Computed values

## otherwise clean, 2×1-reconstructed (001) face of silicon with rebonded steps of type SB, reaction Cl* + H* → HCl(g) (recombinative desorption) at two neighbouring rebonded atoms at a step's foot (Ge-Cl and Ge-H), in-plane supercell area 4.73 nm²
HSE06-D3(BJ)//r2SCAN+rVV10 results
remark: not checked against measurements; a structure isn't fully relaxed; the steps were kept buckled, though a level form with spins is lower in some methods
energy of reaction to the separated products: 2.08 eV

## a-InGaZnO₄ (cooling rate 3 K/ps), In atom (bonded to 5 O at 2.03 to 2.30 Å), sample 8, generated by quenching, no defect introduced
r2SCAN results
remark: such values missed their lab check, which had only other elements; a learned potential made the glass
QCC C_Q for In-115: -267 MHz
η (EFG): 0.46

## reaction SbO₂F⁺(g) → SbOF⁺(g) + O(g)
ωB97M-V//ωB97X-D3(BJ) results
remark: not checked against measurements; unsure, as CCSD(T) disagrees
0 K dissociation energy: 0.72 eV

## Al/Sc-terminated Al₃Sc(111) with one Sc atom 0.2 Å below the surface replaced by Rh
RPBE on rescaled rev-vdW-DF2 geometries results
remark: the same calculation in rev-vdW-DF2 missed its lab check on pure metals
substitution energy of Rh for Sc relative to bulk Rh and bulk Sc: 0.09 eV
segregation energy E_seg with respect to the same type of site at a depth of 4.9 Å (negative if this site is favoured): -0.71 eV

## amorphous mixed oxide of indium, gallium and zinc in the atomic proportions 1:4:1, O atom (bonded to 1 In and 2 Ga; 3.92 Å from the defect) at an O vacancy (charge +2; the missing O was bonded to 3 Ga; nearest metals Ga at 2.0 Å, Ga at 2.1 Å, Ga at 2.2 Å, Ga at 2.9 Å and Ga at 3.5 Å)
LAK on r2SCAN geometries results
remark: such values missed their lab check; a learned potential made the glass; includes a lasting rearrangement of the glass
¹⁷O quadrupolar coupling constant C_Q: 4.53 MHz

## (0001)-oriented 4H-SiC with all top-layer Si atoms capped 1:1 by H, O atom (in ClMoO2; bonded to Mo; one of 2 alike) of the adsorbed product of the step Si-H* + MoO2Cl2 → Si-MoO2Cl* + HCl, at a coverage of 1.02/nm²
HSE06 ΔSCF on r2SCAN+rVV10 geometries results
remark: not checked against measurements; the product may have lower forms; less sure, as electrons probably drifted into a level that the hole pulls down
chemical shift ΔEb of the oxygen 1s binding energy relative to oxygen bonded to molybdenum in MoO₂Cl₂ vapour: -2.18 eV

## dissociation of adsorbed CH₂ into CH* and H* on Al-terminated Al₃Ta(110)
harmonic transition-state theory on rev-vdW-DF2 results
remark: this method missed its lab check on barriers
200 °C forward rate constant, log10(k/s⁻¹): 4.9
300 °C forward rate constant, log10(k/s⁻¹): 6.4
400 °C forward rate constant, log10(k/s⁻¹): 7.4
lg(k_rev/s⁻¹) at 300 °C, site-normalised, unit coverages: 11.0

## the reaction Ru(Me-amd)2(CO)2* → Ru(Me-amd)(CO)2* + Me-amd* on Ru/Si-terminated CsCl-type RuSi(110), Me-amd: N,N'-dimethylacetamidinate
harmonic transition-state theory on RPBE//rev-vdW-DF2 results
remark: DFT didn't follow the whole path; the reactant is unbound in this method, so this means little
200 °C forward rate constant, log10(k/s⁻¹): -5.0
300 °C forward rate constant, log10(k/s⁻¹): -2.4
400 °C forward rate constant, log10(k/s⁻¹): -0.5

## amorphous mixed oxide of indium, gallium and zinc in the atomic proportions 4:2:3, O atom (bonded to 3 In and 1 Zn at 2.03 to 2.31 Å), sample 1, generated by quenching, no defect introduced
r2SCAN with semicore states results
remark: such values missed their lab check; a learned potential made the glass
¹⁷O quadrupolar coupling constant C_Q: 2.70 MHz

## ordered Ga₀.₁₂₅Al₀.₈₇₅N in Cm, #8, platinum dopant on an aluminum site, chemically ordered alloy, 2a site, 4 N neighbors, mean bond length 1.90 Å
r2SCAN with HSE06 band edges results
ZPL for capture of a valence-band hole (initial charge state -1): 2.92 eV
relaxation energy E_rel (hole capture, initial charge -1): 0.78 eV
avg. phonon energy (h⁺ capture at q = -1): 57 meV
S (Huang–Rhys, lower bound) for h⁺ capture at q = -1: 13.8
classical barrier for nonradiative hole capture in charge state -1: 1.47 eV
full width at half maximum of the emission band at room temperature for hole capture at charge -1: 0.55 eV

## F-doped ferromagnetic Co(0001) (one Co site substituted, 1.9 Å below the surface)
r2SCAN+rVV10 on rescaled rev-vdW-DF2 geometries results
remark: the same calculation in rev-vdW-DF2 missed its lab check on pure metals
ΔE_sub for μ(F) = E(HF gas) − ½ E(H₂ gas) and μ(Co) = E(FM solid Co): 3.00 eV
segregation energy E_seg with respect to the same type of site at a depth of 4.0 Å (negative if this site is favoured): 0.08 eV

## layer of adsorbed C5H5 on a Mo(111) slab, slab cell with a surface area of 1.55 nm²
rev-vdW-DF2 results
remark: not checked against measurements; lies above a mixture of thinner and denser layers in rev-vdW-DF2
integral formation energy per adsorbate at 3.2 nm⁻², CH₄(g)/H₂(g) references: 4.29 eV

## gaseous C9H21O3Sb (SMILES CC(C)[O][Sb]([O]C(C)C)[O]C(C)C), from the crystal with space group Pbca, 8 formula units per primitive cell
rev-vdW-DF2 results
dipole moment magnitude: 1.10 D
d_avg(Sb–O): 1.985 Å

## Hf₀.₅Zr₀.₅O₂ (Pca2₁) doped with Ti at 6.25% of the cation sublattice, biaxially strained (0%) (111) film, one Hf₁₅Zr₁₅Ti₂O₆₄ special quasi-random supercell, monodomain state, direction 1 the long axis and direction 3 the polar axis, with P measured from fluorite
r2SCAN+rVV10 results
remark: not checked against measurements
elastic stiffness C11: 349 GPa
elastic stiffness C22: 391 GPa
elastic stiffness C33: 381 GPa
elastic stiffness C23: 120 GPa
elastic stiffness C13: 92 GPa
elastic stiffness C12: 129 GPa

## diamond-cubic Ge in Fd3̄m, #227, arsenic at a substitutional site
r2SCAN with HSE06 band edges results
remark: this method missed its lab check
most positive stable charge: 1 e
lowest stable charge state: 0.00 e

## TiSi2-type TiGe₂, crystal structure from r²SCAN, cell edges a, b, c in order of increasing length
PBEsol results
ballistic-limit conductance per cross-sectional area, current crossing the (001) plane: 0.475 ×10¹⁵ S/m²
ballistic-limit conductance per cross-sectional area, current crossing the (100) plane: 0.579 ×10¹⁵ S/m²
ballistic-limit conductance per cross-sectional area, current crossing the (010) plane: 0.504 ×10¹⁵ S/m²
ballistic-limit conductance per cross-sectional area, current crossing the (110) plane: 0.559 ×10¹⁵ S/m²
ballistic-limit conductance per cross-sectional area, current crossing the (101) plane: 0.548 ×10¹⁵ S/m²
ballistic-limit conductance per cross-sectional area, current crossing the (011) plane: 0.531 ×10¹⁵ S/m²